{"compound": "a-Ga-Zn-O (cation ratio Ga:Zn = 2:1)", "system": "Ga atom (bonded to 4 O at 1.82 to 1.90 Å), melt-quench model no. 3, without defects", "method": "LAK on r2SCAN geometries", "remark": "such values missed their lab check; a learned potential made the glass", "NQCC C_Q for Ga-71 [MHz]": -16.5}
{"compound": "amorphous-phase Ga₂O₃", "system": "Ga atom (bonded to 4 O; 2.03 Å from the defect) at an O vacancy (charge +2; the missing O was bonded to 3 Ga; nearest metals Ga at 1.6 Å, Ga at 2.0 Å, Ga at 2.1 Å, Ga at 3.6 Å and Ga at 3.6 Å)", "method": "HSE06 on r2SCAN geometries", "remark": "such values missed their lab check; a learned potential made the glass; includes a lasting rearrangement of the glass", "NQCC C_Q for Ga-71 [MHz]": -18.0}
{"compound": "a-In-Ga-O (cation ratio In:Ga = 1:2)", "system": "Ga atom (bonded to 5 O at 1.89 to 1.99 Å), melt-quench model no. 5, without defects", "method": "r2SCAN with semicore states", "remark": "such values missed their lab check; a learned potential made the glass", "NQCC C_Q for Ga-71 [MHz]": -11.6}
{"compound": "amorphous In-Ga oxide (In:Ga = 1:5)", "system": "Ga atom (bonded to 4 O; 3.84 Å from the defect) at interstitial H (charge +1; as a hydroxyl; nearest metals Ga at 2.3 Å, Ga at 2.5 Å, Ga at 2.7 Å, In at 2.9 Å and In at 3.1 Å)", "method": "DFT (r2SCAN)", "remark": "such values missed their lab check; a learned potential made the glass", "NQCC C_Q for Ga-71 [MHz]": 17.6, "asymmetry ηQ of the quadrupole coupling tensor": 0.60}